First-principles data

r²SCAN-L gives δ′-NbN (P63/mmc) (remark: doubtful: it includes the strain energy of another functional's geometry) a formation energy per atom of -1.29 eV per atom. Experimentally, NbN (phase not stated) has a formation enthalpy of -1.22 eV/atom (298 K).

PET-OMat-S (machine-learned potential) predicts that Pt2Si (I4/mmm) has a formation energy per atom of -0.72 eV per atom. In the lab, it shows a formation enthalpy of -213 kJ/mol (298 K).

SevenNet-l3i5 (machine-learned potential) gives CeSeCl (P4/nmm) a formation energy per atom of -1.98 eV per atom.

DFT-PBEsol gives ordered Ta0.5Nb0.5As2 (P2/m) (1 + 1 superlattice) a formation energy per atom of -0.56 eV per atom.

BEEF-vdW gives ordered Cd0.5Hg0.5Ru2P (C2/m) (2 + 2 superlattice) (remark: doubtful: it includes the strain energy of another functional's geometry) a formation energy per atom of -0.18 eV per atom.

PET-MAD-S 1.6 (machine-learned potential) gives ordered Hf0.5Zr0.5Ge2 (C2/m) (2 + 2 superlattice) a formation energy per atom of -0.55 eV per atom.

DFT-r2SCAN gives SbRh3 (Pm-3m) a formation energy per atom of -0.27 eV per atom.

MACE-MPA-0 (machine-learned potential) gives HfNi2Si2 (I4/mmm) a formation energy per atom of -0.77 eV per atom.